At the r²SCAN+rVV10 level, the (110) surface of CaSc4Zn5 [P4/mmm] (9.5 Å film) shows a work function of 3.75 eV.
According to r2SCAN meta-GGA, the (10-10) facet of trigonal Al2Pd4Mg3 [P-3m1] (d_slab = 11.3 Å) has a surface energy of 1.44 J/m2.